Calculated properties

| crystal | symmetry | case | functional | remark | result |
|---|---|---|---|---|---|
| amorphous In-Ga oxide (In:Ga = 1:1) | - | O atom (bonded to 2 In and 1 Ga; 3.29 Å from the defect) at an O vacancy holding one H (charge +1; as H on metal; the missing O was bonded to 3 In and 1 Ga; nearest metals Ga at 1.9 Å, In at 2.3 Å, In at 2.6 Å, In at 2.7 Å and Ga at 3.6 Å) | HSE06 on r2SCAN geometries | such values missed their lab check; a learned potential made the glass | electric quadrupole coupling constant C_Q of the O-17 nucleus 1.93 MHz |
| clean NiAl(110) surface | - | ordered monolayer of the sulfonic acid C4H10O3S (R-SO3H → RSO3* + ½ H2, R = butyl) | optB88-vdW on rev-vdW-DF2 geometries | this kind of calculation missed its lab check | optimal packing density in terms of energy per molecule, comparing 3.46 and 4.33 3.46 molecules/nm² |
| theta-aluminum oxide | - | O vacancy defect adjacent to N at the O position, charge 0, spin 1/2, on the O site with 3 Al at a mean 1.83 Å and the O site with 4 Al at a mean 1.93 Å, about Cs symmetry, nucleus: O with 3 Al at 1.76 to 1.89 Å, 3.43 Å from the atom with the most spin, mean of 2 alike | r2SCAN on HSE06 geometries | this charge is never the stable one; in a test radical the isotropic part was over 25% off the all-electron value | isotropic hyperfine parameter a for ¹⁷O -11.8 MHz; ¹⁷O anisotropic HFCC A_aniso (A∥ = A_iso + 2A_aniso) -2.34 MHz |
| interstitial O in non-crystalline Ga-Zn oxide of metal ratio Ga:Zn = 1:1 | - | mean of the values at the individual sites | HISS | a learned potential made the glass; not checked against measurements, and a related check on crystals missed | charge-state transition level (0/2-) under the CBM 1.85 eV; charge-state transition level (0/2-) referenced to the VBM 2.00 eV |
| Ru(0001), with a quarter layer of O in hcp hollows (2×2) | - | Si atom (bonded to C and 3 Cl) of intact adsorbed SiMeCl3, coverage 0.99 per nm² | r2SCAN on r2SCAN+rVV10 geometries | at best metastable, as a reacted form is lower | initial-state Bader charge of Si (no core hole) 2.83 e; atoms-in-molecules (AIM) charge on Si with the core vacancy present and its charge counted 1.93 e; core-hole-induced increase in the adsorbate's Bader electron count (overestimates CT) 0.61 |
| otherwise H-terminated Ge(001)-(2×1) | - | reaction I* + H* → HI(g) (recombinative desorption) at the two atoms of one dimer (Ge-I and Sn-H), 2.56 nm² slab cell | HSE06-D3(BJ)//r2SCAN+rVV10 | not checked against measurements | reaction energy to the separated products 2.14 eV; ΔE_rxn (adsorbed products, before desorption) 1.57 eV; desorption energy of the gaseous product 0.57 eV |
| AbC BcA stacking configuration of the parallel MgBr2-on-SnSe2 bilayer | - | stacking listed bottom to top, anions in uppercase, layers strained to a common in-plane lattice constant | optB86b-vdW | not checked against measurements | out-of-plane potential difference (top minus bottom, in vacuum) 122.0 mV; in-plane rigid-layer mode frequency 13.4 1/cm; layer-breathing phonon frequency with the layers treated as rigid 28.5 1/cm |
| amorphous In-Ga-Zn oxide (In:Ga:Zn = 5:1:6) | - | O atom (bonded to 1 In and 3 Zn at 1.91 to 2.05 Å), defect-free, quenched sample 7 | r2SCAN | such values missed their lab check; a learned potential made the glass | electric quadrupole coupling constant C_Q of the O-17 nucleus -2.98 MHz; asymmetry parameter η of the electric field gradient tensor 0.16 |
| clean (001) surface of silicon with 2×1 periodicity | - | reaction GeH3C4H9(g) → GeH2C4H9* + H* (dissociative adsorption) at facing atoms of two dimer rows (bare Si and bare Si), 2.36 nm² slab cell | HSE06-D3(BJ)//r2SCAN+rVV10 | not checked against measurements | ΔE_ads before reaction (negative if bound) -1.02 eV; energy of the product relative to the separated reactants -2.31 eV |
| clean AlAs(001)-c(4×4)β | - | reaction Si2H6(g) → SiH3* + SiH3* (dissociative adsorption) at the two atoms of one dimer (bare As and bare As), the dimer is the middle one of its block, 1.28 nm² cell | HSE06-D3(BJ)//r2SCAN+rVV10 | not checked against measurements; other bonds change too | energy of reaction from isolated reactants to product 0.29 eV |
| a-GaZnO (Ga:Zn = 1:5) | - | O atom (bonded to 4 Zn at 1.87 to 2.16 Å), melt-quench model no. 5, without defects | r2SCAN | such values missed their lab check; a learned potential made the glass | electric quadrupole coupling constant C_Q of the O-17 nucleus 2.49 MHz; asymmetry parameter η of the electric field gradient tensor 0.67 |
| interstitial hydrogen in amorphous indium gallium tin oxide (In:Ga:Sn = 1:1:1) | - | Fermi energy at E_C, chemical potential set by ½H2 | r2SCAN | a learned potential made the glass; not checked against measurements | std. dev. of formation energy over sites, q = +1 0.23 eV; standard deviation of the formation energy over sites in charge state -1 (only hydride configurations counted for charge -1) 0.34 eV |
| amorphous In-Ga oxide (In:Ga = 3:1) | - | In atom (bonded to 6 O at 2.08 to 2.34 Å), defect-free, quenched sample 8 | HSE06 on r2SCAN geometries | such values missed their lab check, which had only other elements; a learned potential made the glass | ¹¹⁵In NMR quadrupolar coupling parameter C_Q 167 MHz |
| AlN(10-10) with 1 ML NH2 atop surface Al and 1 ML H atop surface N (one per site) | - | band of the antisymmetric Hf-N stretch of NH2 bonded to Hf (2 modes per cell) at the reacting site before the step N-H* + N-Hf(NH2)3* → (N)2Hf(NH2)2* + NH3 (earlier: HfCl4 binds at N-H and loses Cl as HCl, then NH3 replaces the grafted group's Cl with NH2, releasing HCl (three times)), lateral cell size 0.9 nm² | PBEsol | not checked against measurements; another conformer than in r2SCAN+rVV10; less sure, as it couples to atoms that were held; rough, from few k-points | sum of the two in-plane components of the infrared intensity per cell 360 km/mol |
| a-GaZnO (Ga:Zn = 5:1) | - | O atom (neighbours Ga at 1.81 Å (which has 3 O), Ga at 1.82 Å (4 O), Zn at 2.05 Å (5 O); 3.06 Å from the defect) at an O vacancy holding one H (charge 0; as H on metal; the missing O was bonded to 2 Ga and 1 Zn; nearest metals Ga at 1.6 Å, Ga at 1.9 Å, Zn at 2.3 Å, Ga at 3.0 Å and Ga at 3.3 Å) | HSE06 on r2SCAN geometries | not checked against measurements; a learned potential made the glass; this form is never the stable one in HSE06 | ¹⁷O isotropic hfcc -23.3 MHz; smallest-magnitude principal value of the ¹⁷O hyperfine tensor -11.4 MHz; ¹⁷O HFC tensor principal value of intermediate magnitude -12.0 MHz; principal ¹⁷O HFCC (largest in magnitude) -46.5 MHz |
| reaction TiF4* → TiF3* + F* on Al-terminated γ-TiAl(110) precovered with 8.8 CH3 per nm² | - | simulation cell of 1.37 nm² in the surface plane | harmonic transition-state theory on r2SCAN+rVV10//rev-vdW-DF2 | the same calculation in rev-vdW-DF2 missed its lab check on clean surfaces' barriers; the surface itself rearranges; the layer rearranges into a higher form than its reference, and a lower one may exist; the layer has a lower arrangement that the search missed; the barrier may be too high, as the path starts above the reactants' lowest state; the search may have missed a lower arrangement of the layer; may include a further rebuilding of the surface; the layer is metastable; the slab's lower magnetic state isn't used; may be too fast, as any rise to the separated fragments isn't counted | log10(k_f/s⁻¹) at 200 °C -1.2; log10(k_f/s⁻¹) at 300 °C 1.3; log10(k_f/s⁻¹) at 400 °C 3.0 |
| aqueous acid attack by H3O⁺ on cluster-modeled SiO2 (Si(OSiH3)F2-OSiH3) with hydrolytic Si-O bond rupture | - | etchant 1 mol dm⁻³, 1 additional explicit solvent water, associative mechanism | ωB97M-V/SMD//B3LYP-D4 | this method missed its lab check; with so few waters the barrier may be far off | Gibbs free energy of activation ΔG‡ at 25 °C for the greatest climb from the reactants or any previously reached minimum 105.3 kJ mol⁻¹; log10 of the Eyring rate constant per bond (s⁻¹) at 25 °C and 1 M etchant -5.7; log k_2 (Eyring, per bond, k_2 in M⁻¹ s⁻¹, 25 °C, infinite dilution) -5.7 |
| ML WSe2 | - | one impact of a neutral 5 eV H atom, normal incidence, on a line 0.51 Å from Se at the top and 1.48 Å from W 1.7 Å below the top, slab at 0 K, depth measured down from the highest host atom, negative above it | r2SCAN molecular dynamics | one trajectory, not a mean | potential energy gain after 0.3 fs -0.04 eV; potential energy gain after 2.3 fs -0.07 eV; potential energy gain after 4.3 fs -0.06 eV; potential energy gain after 6.4 fs 0.59 eV; potential energy gain after 7.8 fs 3.63 eV; potential energy gain after 9.3 fs 0.91 eV |
| an O vacancy near the interface of amorphous SiO2 on β-Ga2O3(-201) | - | 0.4 Å into the amorphous SiO2 from interface 1, total charge 0, reaction: the O vacancy + H2 → 2 H on its cations | RPBE + transition-state theory with a kT/h prefactor | one path at one site in one model; not checked against measurements | log10(k_f/s⁻¹) with zero-point energy correction at 125 °C 6.7; log10(k_f/s⁻¹) with zero-point energy correction at 400 °C 9.5; log10 of the ZPE-corrected reverse rate constant in s⁻¹ at 125 °C -18.4; log10 of the ZPE-corrected reverse rate constant in s⁻¹ at 400 °C -5.4 |
| gaseous B(tBu)2 | - | name: bis(tert-butyl)boron | ωB97M-V//ωB97X-D3(BJ) | not checked against measurements; a ground state's spin is unsure | adiabatic electron affinity 0.12 eV |
| HZO (HfZrO4) | #2 | Pd at the Hf position, ordered phase of the alloy | r2SCAN with HSE06 band edges | a further charge may be stable | most positive stable charge 0.00 e; lower limit of the stable charge states -4 e |
| Os2Al3 | I4/mmm | free-standing 2.83 nm thick (001) film, 20 atomic layers, both faces Al-terminated and cut 1.26 Å above the next Os layer | PBEsol on rescaled r2SCAN geometries | this method missed its lab check on elements' work functions | work function 3.29 eV |
| antipolar orthorhombic (Pbca) ZrO2 with Ti on 12.5% of the cation sites | - | clamped to the polar phase's (111) plane at 0% biaxial strain, in its own lowest orientation, one quasi-random Zr28Ti4O64 cell | HSE06 on r2SCAN+rVV10 geometries | not checked against measurements | highest occupied level relative to that of the polar Pca2_1 film, aligned at the anions -0.08 eV; CBM relative to the polar Pca21 film's CBM, anion-aligned -0.14 eV |
| OH⁻ attack on a GeH(SiH3)F-SiH3 cluster representing SiGe with Ge–Si bond rupture in aqueous medium | - | 3 added explicit waters, c(etchant) = 1 mol/L, along the associative path | LC-ωPBE-D3(BJ)/SMD//B3LYP-D4 | this method missed its lab check; the change with temperature is unreliable; ωB97M-V's barriers for Ge and SiGe are far above those from measured etch rates | log10 of the Eyring rate constant per bond (s⁻¹) at 80 °C and 1 M etchant -6.0 |
| galena (lead(II) sulfide) | #225 | Rh at the Pb position | HSE06 | - | shortest Rh–S bond length, q = +1 2.43 Å; Δr(Rh) from the lattice site, q = +1 0.01 Å; shortest Rh–S bond length, q = 0 2.47 Å; Δr(Rh) from the lattice site, q = 0 0.03 Å; shortest Rh–S bond length, q = -2 2.32 Å; Δr(Rh) from the lattice site, q = -2 1.49 Å |
| hexagonal germania | - | Cr interstitial migration, path: the lowest for long-range travel along one line, charge +3 | PBEsol | a rival form or path lies close; not checked against measurements | migration volume ΔV_m = ∂E_m/∂P 5.6 Å3 |
| β-gallium(III) oxide | - | Ca at the Ga position adjacent to Be at the Ga position, defect charge -1, S = 1/2, Ga positions (4 × O, d_avg = 1.84 Å) and (6 × O, d_avg = 2.00 Å), ~C1 point symmetry | PBEsol on HSE06 geometries | - | total net spin on beryllium atoms -0.01 electrons; total net spin on calcium atoms 0.00 electrons; total net spin on gallium atoms -0.01 electrons; total net spin on oxygen atoms 1.01 electrons |
| monoclinic hafnia | #14 | W at the Hf position adjacent to Sr at the Hf position, energetically preferred configuration in each charge state | HSE06 | the supercell may bias an open shell's anisotropy; not checked against measurements | ΔE_f (q = -2, E_F = E_VBM) at a hydrostatic volume change ΔV/V_0 = -1.5% 245 meV; ΔE_f (q = -2, E_F = E_VBM) at a hydrostatic volume change ΔV/V_0 = +1.5% -219 meV; change in defect formation energy at -2% biaxial strain in the (001) plane for charge state -2, with the Fermi level at the VBM 537 meV; change in defect formation energy at +2% biaxial strain in the (001) plane for charge state -2, with the Fermi level at the VBM -495 meV; formation energy change ΔE_form at the VBM for defect charge -2 (uniaxial stress ∥ [100], -1% strain) 148 meV; formation energy change ΔE_form at the VBM for defect charge -2 (uniaxial stress ∥ [100], +1% strain) -152 meV |
| homogeneous gas reaction SiHCl3 + GeH3 → SiHCl2 + GeH3Cl (abstraction route) | - | - | transition-state theory with Eckart tunneling on PBE0-D3(BJ)//ωB97X-D3(BJ) | - | decadic logarithm of the reaction rate constant in cm³ per molecule per second at 100 °C in the high-pressure limit -22.4; decadic logarithm of the reaction rate constant in cm³ per molecule per second at 200 °C in the high-pressure limit -20.3; decadic logarithm of the reaction rate constant in cm³ per molecule per second at 300 °C in the high-pressure limit -18.9; decadic logarithm of the reaction rate constant in cm³ per molecule per second at 400 °C in the high-pressure limit -17.9 |
| thermal ALD of nickel on Ni(111) from Ni(N,N'-dimethylacetamidinate)2 with O2 then CH3OH as co-reactants | - | doses: 10 Pa for 2 s then 100 Pa for 10 s then 100 Pa for 10 s, with 5 s purges, Me-amd: N,N'-dimethylacetamidinate | a mean-field microkinetic model on RPBE//rev-vdW-DF2 (worse than guessing on published processes) | this model missed its lab check; the model has no sink for the precursor's carbon, so any that stays limits growth; saturation is unsure, as dense layers rebuild the surface; no growth of Ni; that may be false, as this functional puts deposition too far uphill | net Ni growth per cycle at 300 °C 0.00 atoms/nm²; net Ni growth per cycle at 400 °C 0.00 atoms/nm² |
| otherwise uncovered (10-10) surface of InN | - | reaction H2(g) + CH3* → H* + CH4(g) (exchange with a surface group; the molecule's H atom bonds to the surface group's C atom, and the rest of the molecule stays on the surface) at a surface In atom, neighbouring N site occupied by H, cell area 1.61 nm² | r2SCAN+rVV10 | not checked against measurements | ΔE_ads before reaction (negative if bound) -0.16 eV; E(separated products) − E(separated reactants) 0.10 eV; product-complex energy relative to the separated reactants (products adsorbed, not yet desorbed) -0.25 eV; desorption energy of the gaseous product 0.35 eV |
| reaction CoCp2(g) + CH3CH(CH3)OH(g) → Co(s) + 2 CpH(g) + CH3C(CH3)O(g) | - | - | ωB97M(2) with measured sublimation enthalpies | the same calculation in ωB97M-V missed its lab check | ΔH_298K for the reaction 1.56 eV |